Within HSE06 hybrid DFT, S_Si in Ag1 La3 S7 Si1 (P63) (remark: further charges may be stable) is found to have a (1+/2+) charge transition level above the VBM of 0.79 eV, a (1+/2+) charge transition level below the CBM of 2.01 eV, a (0/1+) charge transition level above the VBM of 1.02 eV, a donor ionization energy (0/1+) of 1.78 eV, a (2−/0) charge transition level above the VBM of 1.81 eV and a (2−/0) charge transition level below the CBM of 0.99 eV. Within r²SCAN+rVV10 with HSE06 band edges, H_i in Cd2 Mg1 Se4 Zn1 (I-4) is found to have a (1−/1+) charge transition level above the VBM of 1.65 eV and a (1−/1+) charge transition level below the CBM of 0.58 eV. Mo_Ta in anosovite-type Ta3N5 (Wyckoff site 8f, x = 0, y = 0.13, z = 0.56) was studied in r²SCAN with HSE06 band edges, where its (0/1+) charge transition level above the VBM equals 1.77 eV, its donor ionization energy (0/1+) equals 0.46 eV, its acceptor ionization energy (1−/0) equals 2.00 eV and its (1−/0) charge transition level below the CBM equals 0.24 eV. P_Ga in Ga2 P1 Sb1 (I-42d) was studied in HSE06 hybrid DFT, where its (2−/1−) charge transition level above the VBM equals 1.48 eV and its (2−/1−) charge transition level below the CBM equals 0.12 eV.